DFT results

low-cristobalite SiO2(101) carrying 4.9 single (Q³) SiOH groups per 100 Å², reaction O-Ta(NMe2)4* + NH2 → O-Ta(NMe2)3(NMeCH2)* + NH3 (hydrogen abstraction by a radical; following O-H* + Ta(NMe2)5 → O-Ta(NMe2)4* + HNMe2; the grafted Ta is bonded to one O of the surface), simulation cell of area 1.63 nm²; HSE06-D3(BJ)//r²SCAN+rVV10; lowest unoccupied level of the slab (after the step, with any gaseous product gone, relative to vacuum) -1.59 eV